Within PBEsol, SnCa2O4 in I4/mmm is found to have a heat of formation of -2.45 eV atom⁻¹.
Within r2SCAN+D3(BJ), LuHBrI in P3m1 is found to have a heat of formation of -1.64 eV atom⁻¹.
CoNi3Ag4 in R3m was studied in N12 (remark: doubtful: it includes the strain energy of another functional's geometry), where its heat of formation equals 0.27 eV atom⁻¹.
Within BEEF-vdW, Al3Zr5C in P63/mcm (remark: doubtful: it includes the strain energy of another functional's geometry) is found to have a heat of formation of -0.53 eV atom⁻¹.
Within LDA, AsSeF in P21 is found to have a heat of formation of -0.94 eV atom⁻¹.
Within MACE-MPA-0+D3(BJ) (machine-learned potential), AgH4WNTe4 in I-4 is found to have a heat of formation of -0.13 eV atom⁻¹.
Within r2SCAN, Zr2AgAuZn4 in Amm2 is found to have a heat of formation of -0.31 eV atom⁻¹.
PtLa4SeS2 in Imma (46% unlike-species pairs, Imma ordering) was studied in r2SCAN+SOC (remark: doubtful: it includes the strain energy of another functional's geometry), where its heat of formation equals -2.06 eV atom⁻¹.
Within PBEsol, ZnCuAgY in F-43m is found to have a heat of formation of -0.19 eV atom⁻¹.
Pt3Cu3Al2 in Pmmm was studied in PBEsol, where its heat of formation equals -0.59 eV atom⁻¹.
TaRuCoPt in Pmmm was studied in r2SCAN, where its heat of formation equals -0.41 eV atom⁻¹.
Within SCAN+rVV10, Ti8Pt in I4/mmm (remark: doubtful: it includes the strain energy of another functional's geometry) is found to have a heat of formation of -0.25 eV atom⁻¹.